Simulation summary

Zn6Te5Se (Cm) by GLLB-SC -> electron effective mass 0.11 m_e
Sr3PbO4 (Amm2) by mBJ -> electron effective mass 1.04 m_e
BaPbSSe (R3m, No. 160) by HSE06 -> electron effective mass 0.27 m_e
MgCdHgTe3 (Cm, No. 8) by LDA -> electron effective mass 0.06 m_e